r2SCAN+rVV10 run on P21/c Pt5Se4(001) on F-43m GaN(100), fit 2 (remark: this method failed a lab check: work of separation) finished: ideal work of separation (W_sep) = 2.02 J/m2
r2SCAN+rVV10 run on hexagonal YCu₅(0001) on top of fcc Au(111) finished: ideal work of separation (W_sep) = 3.28 J/m2, shortest nearest-neighbor distance across the interface = 2.65 Å, contact potential V_c = -0.678 eV
r2SCAN+rVV10 run on R-3m CuAlO2(01-12) on P42/mnm TiO2(100), fit 2 finished: ideal work of separation (W_sep) = 1.33 J/m2, shortest nearest-neighbor distance across the interface = 1.85 Å, interface dipole (ID) = -0.802 eV
r2SCAN+rVV10 run on pyroxene-type BiGaO₃(001) on top of orthorhombic Bi₂TeO₆(010) finished: ideal work of separation (W_sep) = 1.53 J/m2, shortest nearest-neighbor distance across the interface = 1.97 Å, interface dipole (ID) = 0.334 eV
r2SCAN+rVV10 run on cubic V₃Sn(100) on top of tetragonal YSi₂(001) finished: ideal work of separation (W_sep) = 3.09 J/m2, shortest nearest-neighbor distance across the interface = 2.37 Å, contact potential V_c = -0.778 eV
r2SCAN+rVV10 run on tetragonal GeO₂(100) on top of cubic BaO(100), coincidence cell 2 finished: ideal work of separation (W_sep) = 0.451 J/m2, shortest nearest-neighbor distance across the interface = 3.05 Å, interface dipole (ID) = 1.93 eV
r2SCAN+rVV10 run on Fm-3m AgCl(110) on R-3 CaSnO3(01-12), fit 4 finished: ideal work of separation (W_sep) = 1.04 J/m2, shortest nearest-neighbor distance across the interface = 2.27 Å, interface dipole (ID) = 1.18 eV
r2SCAN+rVV10 run on wurtz-stannite Cu₂ZnSiS₄(010) on top of spinel ZnAl₂S₄(111) finished: ideal work of separation (W_sep) = 0.925 J/m2, shortest nearest-neighbor distance across the interface = 2.25 Å, interface dipole (ID) = 0.223 eV